Crystal & Space group & System & Method & Result \\
\hline
MgZnTeSe & P3m1 & temperature: 900, bands: hse06, carriers: electrons, doping: 19 & strained cells' stresses (r²SCAN) & longitudinal modulus used as AMSET input 75 GPa \\
chalcopyrite MgSnAs2 & I-42d & - & HSE & phonon thermal conductivity along a at 300 K from the BTE with HSE06 force constants 13.66 W/(m·K); lattice thermal conductivity κb at 300 K from HSE06 BTE calculations 13.66 W/(m·K); lattice part of the thermal conductivity parallel to c at 300 K (Boltzmann transport theory, HSE06 hybrid DFT) 14.54 W/(m·K); cutoff MFP giving half of the total lattice thermal conductivity at 300 K by the BTE with the HSE06 hybrid functional 296.7 nm; isotropic average of κl at 300 K in the absence of isotopic disorder (HSE06 Boltzmann transport calculation) 14.23 W/(m·K); 4-phonon scattering normalised by total scattering for heat-transporting modes at 300 K (phonon Boltzmann equation, HSE06 hybrid DFT) 10.0 % \\